We ran r2SCAN+rVV10 on a surface O atom (bonded to Si, and to Ga of the adsorbate; 0.4 Å below the adsorbate-free surface's top heavy atom) beside the adsorbed product of the step O-GaMe2* + NH3 → O-GaMe(NH2)* + CH4 (earlier: GaMe3 binds at O-H and loses Me as CH4) on α-cristobalite SiO₂ (101) with silanol number αOH = 4.9 nm⁻² (single silanols) (coverage = 0.61/nm2) (remark: the product may have lower forms) and found that its d_O-Si is 1.60 Å and its O–Ga(ads) bond length is 1.84 Å.